* amorphous InGaZnO4 (cooled at 270 K/ps), In atom (neighbours O at 2.02, 2.03, 2.04 and 2.06 Å; nearest metal In at 3.14 Å; 2.27 Å from the defect) at an O vacancy (charge +2; the missing O was bonded to 2 In, 1 Ga and 1 Zn; nearest metals In at 2.3 Å, Zn at 2.5 Å, In at 3.0 Å, Ga at 3.3 Å and Ga at 3.4 Å): r2SCAN ΔSCF (remark: not checked against measurements; a learned potential made the glass; includes a lasting rearrangement of the glass; without the cell's charged background, about 0.2 eV higher per unit of positive charge) In 3d XPS binding energy shift vs. the mean over In atoms in the defect-free film 0.63 eV
* amorphous indium zinc oxide with an atomic In:Zn ratio of 2:1, In atom (neighbours O at 2.07, 2.07, 2.11, 2.16 and 2.36 Å; nearest metal Zn at 3.11 Å; 2.34 Å from the defect) at an O vacancy (charge +2; the missing O was bonded to 4 In; nearest metals In at 2.0 Å, In at 2.1 Å, In at 2.3 Å, In at 2.6 Å and In at 3.4 Å): r2SCAN ΔSCF (remark: not checked against measurements; a learned potential made the glass; without the cell's charged background, about 0.2 eV higher per unit of positive charge) In 3d XPS binding energy shift vs. the mean over In atoms in the defect-free film 0.15 eV